Computed values

[r2SCAN+rVV10] adsorbed Al monomer at a type-B step (triangular microfacet) on Pd(111) (remark: this method missed its lab check on barriers; the adatom is metastable, as it's lower once it enters or rearranges the surface; the slab's magnetism may be an artefact): migration barrier on the upper terrace, by hopping = 0.175 eV, Ed for hopping along the lower side of the step edge = 0.327 eV, energy barrier for an adatom at the upper step edge to hop down to the lower terrace = 0.624 eV, Ehrlich-Schwoebel (ES) barrier, hopping mechanism, as descent saddle minus terrace saddle = 0.489 eV, step-edge exchange barrier for downward transport, referenced to the adatom at the upper edge = 0.100 eV, Schwoebel barrier for exchange at the step edge (descent saddle less terrace saddle) = -0.036 eV
[HSE06 hybrid DFT] monoclinic HfO2 (P21/c), C on O's site next to interstitial Li, charge 0, spin 1/2, on the O site with 4 Hf at a mean 2.20 Å, about C1 symmetry, nucleus: Hf with 6 O at 2.03 to 2.25 Å and 1 C at 2.31 Å, 2.31 Å from the atom with the most spin (remark: the isotropic part lacks core polarization): smallest-magnitude principal value of the ¹⁷⁷Hf hyperfine tensor = 108 MHz, principal component of A(¹⁷⁷Hf) with the second-largest magnitude = 110 MHz, principal component of A(¹⁷⁷Hf) with the largest absolute value = 162 MHz